PBEsol on r2SCAN geometries run on TiN(111)–orthorhombic Hf0.5Zr0.5O2–TiN(111) sandwich structure with its oxygen content raised by 5.6 atoms/nm², interstitial H (2.6 Å into the electrode from the electrode's outer plane that the polarization points towards; nearest its centre are H at 0.0 Å, Ti at 1.7 Å and Ti at 1.7 Å) in a stack (remark: atoms' shifts narrowly missed their lab check; one small model of the interface; the oxide has a head-to-head domain wall) finished: defect-induced Ti 2p BE shift in the initial-state approximation (one atom, 2.2 Å from the defect center) = -0.02 eV, initial-state contribution to the defect-induced Ti 2p binding-energy shift ΔE_B, averaged over 2 atoms at a distance of 3.2 Å from the defect center = -0.05 eV, defect-induced Ti 2p BE shift in the initial-state approximation (one atom, 3.3 Å from the defect center) = 0.00 eV, initial-state contribution to the defect-induced N 1s binding-energy shift ΔE_B, averaged over 5 atoms at a distance of 3.4 Å from the defect center = 0.00 eV
PBEsol on r2SCAN geometries run on metal-insulator-metal stack (amorphous HfO2, TiN(001) electrodes, O excess of 5.2 atoms/nm²), interstitial F (2.3 Å into the electrode from the electrode's outer plane; nearest its centre are F at 0.0 Å, Ti at 2.2 Å and Ti at 2.2 Å) in a stack (remark: atoms' shifts narrowly missed their lab check; one small model of the interface; the stack has a lower, rebuilt form; includes a wider rearrangement of the stack; atoms move off their sites; a lower structure may be missing) finished: defect-induced Ti 2p BE shift in the initial-state approximation (one atom, 2.9 Å from the defect center) = -0.38 eV, change in N 1s binding energy on introducing the defect (initial-state model, 2-atom average for the lower-valued of 2 kinds of site 2.9 Å from the defect centre) = 0.00 eV, defect-induced ΔE_B(N 1s) (initial state, averaged over 3 atoms 2.9 Å from the defect center, higher of 2 distinct values there) = 0.05 eV, initial-state contribution to the defect-induced N 1s binding-energy shift ΔE_B, averaged over 2 atoms at a distance of 3.0 Å from the defect center = 0.02 eV, defect-induced N 1s BE shift in the initial-state approximation (one atom, 3.1 Å from the defect center) = -0.10 eV
PBEsol on r2SCAN geometries run on monoclinic ZrO2(010) between TiN(001) electrodes with 5.5 more O per nm², Cl on O's site (2.1 Å into the monoclinic ZrO2(010) from the electrode's outer plane; nearest its centre are Cl at 0.0 Å, Ti at 2.4 Å and Zr at 2.5 Å) in a stack (remark: atoms' shifts narrowly missed their lab check; one small model of the interface) finished: defect-induced Ti 2p BE shift in the initial-state approximation (one atom, 2.4 Å from the defect center) = -0.46 eV, defect-induced Zr 3d BE shift in the initial-state approximation (one atom, 2.5 Å from the defect center) = -0.09 eV, defect-induced O 1s BE shift in the initial-state approximation (one atom, 2.5 Å from the defect center) = -0.24 eV, defect-induced Zr 3d BE shift in the initial-state approximation (one atom, 2.7 Å from the defect center) = -0.06 eV, defect-induced O 1s BE shift in the initial-state approximation (one atom, 2.7 Å from the defect center) = -0.01 eV, defect-induced O 1s BE shift in the initial-state approximation (one atom, 2.8 Å from the defect center) = -0.20 eV